OH-terminated amorphous SiO2 (4.1 OH nm⁻²), reaction O-H* + Ru(acac)2(CO)2 → O-Ru(acac)(CO)2* + Hacac (Ru(acac)2(CO)2 = bis(acetylacetonato)dicarbonylruthenium) at a full inhibitor layer of (dimethylamino)trimethylsilane (bound by SiMe3(NMe2) + H* → SiC3H9* + C2H7N; 2.8 per nm²), less one molecule per cell,, 1.45 nm² supercell, gas pressure 10 Pa by transition-state theory on ωB97M-V//r²SCAN+rVV10 (remark: not checked against measurements; from a constrained structure, not a true saddle; one patch of a glass that a learned potential made; the slab has a lower form; the top may be a constrained point on the way into the layer; with estimated vibrations) -> log10 of the reverse rate constant in s⁻¹ (250 °C) 10.9, log10 of the reaction probability per collision (250 °C) -9.3
clean (110) facet of W, reaction [C4H9S]* + WF6 → F* + [C4H9S]WF5* at a full inhibitor layer of butanethiol (bound by BuSH → C4H9S* + ½ H2; 6.1 per nm²), surface cell area 1.48 nm² by optB88-vdW//r²SCAN+rVV10 (remark: not checked against measurements; a higher saddle may lie on the way; an inhibitor lifts off the surface, over an unknown barrier; includes a rearrangement of the surface; the top may be a constrained point on the way into the layer) -> transition-state energy (relative to the separated reactants) 0.92 eV
OH-terminated amorphous HfO2 (6.7 OH nm⁻²), reaction O-H* + HfCl4 → O-HfCl3* + HCl at a full inhibitor layer of methanethiol (bound by MeSH + OH* → CH3S* + H2O; 3.3 per nm²), less one molecule per cell,, surface cell area 1.19 nm² by ωB97M-V//r²SCAN+rVV10 (remark: not checked against measurements; from a constrained structure, not a true saddle; one patch of a glass that a learned potential made) -> transition-state energy (relative to the separated reactants) -0.69 eV, shift of the transition-state energy by the inhibitor (inhibited less uninhibited surface, each at its best site) 0.92 eV
Ru(0001), with a quarter layer of O in hcp hollows (2×2), (cyclopentadienyl)tris(dimethylamido)hafnium adsorbed, 1.01 nm² cell, gas at 10 Pa by transition-state theory on optB88-vdW//r²SCAN+rVV10 (remark: not checked against measurements; crowded by its periodic images; the adsorbed molecule has a nearly broken bond) -> log10 of the equilibrium fractional coverage by the intact molecule, ignoring reactions (250 °C) -0.4
Mo native oxide, modeled as a-MoO3 with 4.1 OH/nm², reaction Ru(EtCp)2 → C14H17Ru* + H* (by C-H scission, and then H2O leaves to the gas; Ru(EtCp)2 = bis(ethylcyclopentadienyl)ruthenium) at a full inhibitor layer of 3-hexyne (bound by hexyne + H* → C6H11*; 2.7 per nm²), less one molecule per cell,, 1.46 nm² supercell, gas pressure 10 Pa by transition-state theory on optB88-vdW//r²SCAN+rVV10 (remark: not checked against measurements; from a constrained structure, not a true saddle; its electronic state is in doubt; one patch of a glass that a learned potential made; with estimated vibrations) -> Arrhenius activation energy of the reaction from the adsorbed state (250 °C) 1.42 eV, log10 of the rate constant of the reaction from the adsorbed state in s⁻¹ (250 °C) -0.1, log10 of the reverse rate constant in s⁻¹ (250 °C) 5.1, log10 of the reaction probability per collision (250 °C) -9.2
bare Cu(111), reaction HfCp2Me2 → Hf(C5H5)2Me* + Me* (HfCp2Me2 = bis(cyclopentadienyl)dimethylhafnium), 0.88 nm² cell, gas at 10 Pa by transition-state theory on rev-vdW-DF2//r²SCAN+rVV10 (remark: this method missed its lab check on sticking probabilities; an approximate top, which may be no true saddle; an unconfirmed saddle; with estimated vibrations) -> log10 of the rate constant of the reaction from the adsorbed state in s⁻¹ (250 °C) 4.7
pristine TiN(100), reaction Mo(cht)(CO)3 → Mo(cht)(CO)2* + CO* (Mo(cht)(CO)3 = tricarbonyl(cycloheptatriene)molybdenum) at a full inhibitor layer of acetylacetone (enol) (bound by Hacac → C5H7O2* + ½ H2; 3.4 per nm²), 1.78 nm² supercell, gas pressure 10 Pa by transition-state theory on optB88-vdW//r²SCAN+rVV10 (remark: not checked against measurements; from a constrained structure, not a true saddle; its electronic state is in doubt; with estimated vibrations) -> Arrhenius activation energy of the reaction from the adsorbed state (250 °C) 4.33 eV, log10 of the rate constant of the reaction from the adsorbed state in s⁻¹ (250 °C) -30.9